Simulation summary

Within HSE06, Y3Zn2Al (C2/m) is found to have an average DOS within approximately ±0.4 eV of the Fermi level of 0.584 states/eV per atom. Within r2SCAN+SOC, Zr5MoN6 (P-6m2) is found to have an average DOS within approximately ±0.4 eV of the Fermi level of 0.410 states/eV per atom. Within r2SCAN+rVV10, Ti<sub>6</sub>Ta<sub>3</sub>ZrHf<sub>2</sub> (Cmmm, orthorhombic) (lattice parameters set to Hf<sub>2</sub>ZrTa<sub>3</sub>Mn<sub>6</sub> values) is found to have an average DOS within approximately ±0.4 eV of the Fermi level of 1.302 states/eV per atom. Within PBEsol, GaAlY<sub>6</sub>N<sub>2</sub> (Fm-3m, cubic) is found to have an average DOS within approximately ±0.4 eV of the Fermi level of 0.374 states/eV per atom, a Hill shear modulus of 71.04 GPa, a polycrystalline Young's modulus (Hill) of 170.8 GPa, a largest normal-mode wavenumber at the simulation cell's Brillouin-zone center of 444.6 cm^-1, an enthalpy of mixing ΔH<sub>mix</sub> from the Pm-3m end members Y<sub>3</sub>GaN and Y<sub>3</sub>AlN of 0.394 meV/atom and a VRH Poisson's ratio of 0.202. Mg<sub>2</sub>SrBaSiGe (Imm2, orthorhombic) was studied in r²SCAN, where its average DOS within approximately ±0.4 eV of the Fermi level equals 0.094 states/eV per atom, its largest normal-mode wavenumber at the simulation cell's Brillouin-zone center equals 288.1 cm^-1 and its enthalpy of mixing ΔH<sub>mix</sub> from the P4mm end members BaSrMg<sub>2</sub>Si<sub>2</sub> and BaSrMg<sub>2</sub>Ge<sub>2</sub> equals -0.026 meV/atom. In3S2 (C2/m) was studied in r²SCAN, where its average DOS within approximately ±0.4 eV of the Fermi level equals 0.171 states/eV per atom and its largest normal-mode wavenumber at the simulation cell's Brillouin-zone center equals 240.7 cm^-1. Within PBEsol, paramontroseite vanadium dioxide (Pnma, orthorhombic) ((001) biaxial strain, ε = +1%) is found to have an average DOS within approximately ±0.4 eV of the Fermi level of 0.533 states/eV per atom, a spin polarisation near the Fermi level of 87.90 %, a largest atomic spin magnetic moment of 0.847 μB, an E<sub>strain</sub> of 1.454 meV/atom and an average in-plane stress (tensile positive) of 2.092 GPa. Within r2SCAN-L, MgZn3Y2Si4 (Fmmm) is found to have an average DOS within approximately ±0.4 eV of the Fermi level of 0.296 states/eV per atom. RbCsO<sub>2</sub>Cl (Cm, monoclinic) was studied in r2SCAN+D4 (remark: doubtful: the average over energy may be far from the value at the Fermi level itself, and can even change the other way), where its average DOS within approximately ±0.4 eV of the Fermi level equals 1.060 states/eV per atom. Within PBEsol, MoRuAu (Fmm2) is found to have an average DOS within approximately ±0.4 eV of the Fermi level of 0.783 states/eV per atom and a largest normal-mode wavenumber at the simulation cell's Brillouin-zone center of 239.3 cm^-1. Al<sub>2</sub>GaZnFe<sub>2</sub> (Amm2, orthorhombic) was studied in LDA, where its average DOS within approximately ±0.4 eV of the Fermi level equals 0.763 states/eV per atom. GaIn<sub>2</sub>RuMg<sub>2</sub> (C2/m, monoclinic) was studied in r²SCAN, where its average DOS within approximately ±0.4 eV of the Fermi level equals 0.403 states/eV per atom and its largest normal-mode wavenumber at the simulation cell's Brillouin-zone center equals 277.4 cm^-1. Within LDA, Ag<sub>3</sub>Al<sub>3</sub>Ti<sub>2</sub> (Pm, monoclinic) (remark: doubtful: the cells may differ in a second way, such as a distortion that only some of them made, so their differences needn't come from the stated change) is found to have an average DOS within approximately ±0.4 eV of the Fermi level of 0.593 states/eV per atom. Within r²SCAN, Al<sub>4</sub>Ga<sub>3</sub>InSr<sub>2</sub>Ba<sub>2</sub> (I4mm, tetragonal) is found to have an average DOS within approximately ±0.4 eV of the Fermi level of 0.290 states/eV per atom, a largest normal-mode wavenumber at the simulation cell's Brillouin-zone center of 266.3 cm^-1 and an enthalpy of mixing ΔH<sub>mix</sub> from the P4mm end members BaSrGa<sub>2</sub>Al<sub>2</sub> and BaSrIn<sub>2</sub>Al<sub>2</sub> of 5.306 meV/atom. Within PBEsol, ordered Ba<sub>0.25</sub>Ca<sub>0.75</sub>Pb<sub>2</sub> (R32, rhombohedral) is found to have an average DOS within approximately ±0.4 eV of the Fermi level of 0.475 states/eV per atom. Al<sub>9</sub>Nb<sub>2</sub>Ti (P-3m1, trigonal) was studied in HSE06, where its average DOS within approximately ±0.4 eV of the Fermi level equals 0.419 states/eV per atom.